compound & space group & system & theory & remark & ionisation energy [eV] & experiment \\
\hline
Cd$_{3}$SeTe$_{2}$ & P3m1, No. 156 & (11-20) surface, 4.5 Å thick & LDA & - & 5.6 & - \\
GeSiO4 & P-421m & (100) surface, 4.4 Å film & PBE & - & 7.9 & - \\
Bi$_{2}$Sb$_{2}$SeTe$_{5}$ & Pm, No. 6 & two-dimensional (2D) nanosheet, thickness 1 layer & LDA & doubtful & 5.5 & - \\
HgZn4Se3Te2 & R3m & (11-20) surface, 8.3 Å film & LDA & - & 5.6 & - \\
InSb (indium antimonide) & - & (110) surface, 9.4 Å thick & PBEsol & - & 4.5 & ionisation energy 4.77 eV (single crystal, (110) face, 300 K, p-type, 5e14 cm-3, photoelectric emission) \\
BaCdSbF & P4/nmm & (100) surface, 9.1 Å film & PBEsol & - & 3.2 & - \\
Al$_{2}$O$_{3}$ (alumina) & R-3, No. 148 & (11-20) surface, 9.6 Å thick & PBE & - & 7.3 & - \\
MoTe$_{2}$ (molybdenum ditelluride) & - & two-dimensional (2D) nanosheet & WC & - & 5.0 & - \\
wurtzite magnesium selenide & - & (11-20) surface, 10.5 Å thick & r2SCAN+D3(BJ) & - & 6.5 & - \\
Ga$_{4}$InP$_{3}$As$_{2}$ & R3m, No. 160 & (11-20) surface, 6.0 Å thick & rev-vdW-DF2 & - & 5.3 & - \\
ScBiSb2Te6 & - & sheet & PBEsol & doubtful & 5.4 & - \\
Zn$_{2}$SnO$_{4}$ (zinc orthostannate) & Pbam, No. 55 & (010) surface, 9.7 Å thick & HSE06@PBE & - & 7.6 & Zn2SnO4 (Fd-3m): ionisation energy 7.94 eV \\
wurtzite AlAs & P63mc & (10-10) surface, 7.0 Å film & PBE+D3(BJ)+SOC & - & 5.4 & AlAs (F-43m): ionisation energy 6 eV \\
beta-AlGaO$_{3}$ & - & (110) surface, 11.6 Å thick & PBE & - & 5.8 & - \\
α-cristobalite SiO2 & P43212 & (001) surface, 7.1 Å film & LDA & - & 8.4 & SiO2 (amorphous): ionisation energy 9.4 eV \\
wurtzite gallium arsenide & P6$_{3}$mc, No. 186 & (10-10) surface, 3.5 Å thick & PBE0@PBE & - & 6.0 & GaAs (F-43m): ionisation energy 5.47 eV (vacuum-cleaved surface) \\